Computed values

With r2SCAN+rVV10, we obtain for a neutral V-on-Cr antisite (next to 8 Cr) in V3Cr5 (Im-3m) (32-atom cell, Cr-rich) a defect formation energy of -0.49 eV.

Calculations on a neutral V_{O} center (site 2 of 4) in CdO7Zn6 (Imm2, orthorhombic) (28-atom cell, from the pure elements) with PBEsol yield a defect formation energy of 3.86 eV.

Calculations on a neutral Mg_{Cd} center in Cd2MgO4Sn (Amm2, orthorhombic) (32-atom cell, from the pure elements) with HSE06+D3(BJ) (remark: doubtful: it includes the strain energy of another functional's geometry) yield a defect formation energy of -3.07 eV.

With r2SCAN, we obtain for a neutral Vac_{Ta} center (site 3 of 3) in C6Ta3TiV2 (P3m1, trigonal) (48-atom cell, from the pure elements) a defect formation energy of 3.98 eV.

With WC, we obtain for a neutral As-on-Ga antisite (site 2 of 3) in Ga3P2As (Cc) (36-atom cell, from the pure elements) (remark: doubtful: it includes the strain energy of another functional's geometry) a defect formation energy of 2.36 eV.

With r2SCAN, we obtain for a neutral Ge_{Mg} center (14-fold site) in GeMg2Rh4Sn (P4/mmm, tetragonal) (32-atom cell, from the pure elements) a defect formation energy of 1.58 eV.

Calculations on a neutral Se_{Hg} center (site 5 of 6) in Hg6Se3Te4Zn (Cm, monoclinic) (42-atom cell, from the pure elements) with r2SCAN+D4 yield a defect formation energy of 1.36 eV.

Calculations on a neutral V_{Ir} center (next to 6 Fe and 6 Ir) in FeIr2 (P2_1/m, monoclinic) (24-atom cell, Ir-rich) with r2SCAN (remark: doubtful: it includes the strain energy of another functional's geometry) yield a defect formation energy of 1.76 eV.

With PET-OMat-S (machine-learned potential), we obtain for a neutral V_{Cd} center in CdO (I4/m, tetragonal) (24-atom cell, Cd-rich) a defect formation energy of 4.56 eV.

With PET-OMAD-S (machine-learned potential), we obtain for a neutral S-on-Pb antisite (site 1 of 2) in PbSnSSe (Cm) (36-atom cell, from the pure elements) a defect formation energy of 2.03 eV.

Calculations on a neutral S vacancy (site 2 of 3) in Mo3S3Se2Te (P1) (36-atom cell, from the pure elements) with r2SCAN+rVV10 (remark: doubtful: it includes the strain energy of another functional's geometry) yield a defect formation energy of 3.28 eV.

Calculations on a neutral Se_{i} center in HfS4Se4Zr3 (P1, triclinic) (24-atom cell, from the pure elements) with LDA (remark: doubtful: it includes the strain energy of another functional's geometry) yield a defect formation energy of 0.91 eV.

Calculations on a neutral Xe interstitial in BaIrP (P213) (48-atom cell, from the pure elements) with PBEsol yield a defect formation energy of 7.35 eV.

With r2SCAN+SOC, we obtain for a neutral Pd_{Se} center in padmaite (BiPdSe) (24-atom cell, from the pure elements) (remark: doubtful: it includes the strain energy of another functional's geometry) a defect formation energy of 1.36 eV.

With SevenNet-0 (machine-learned potential), we obtain for a neutral As_{i} center in As2Zn (I4_122, tetragonal) (24-atom cell, As-rich) a defect formation energy of 0.61 eV.

With HSE06, we obtain for a neutral V_{Nb} center (site 1 of 4) in Nb15Ru (Pm-3m, cubic) (32-atom cell, Nb-rich) (remark: doubtful: it includes the strain energy of another functional's geometry) a defect formation energy of 3.51 eV.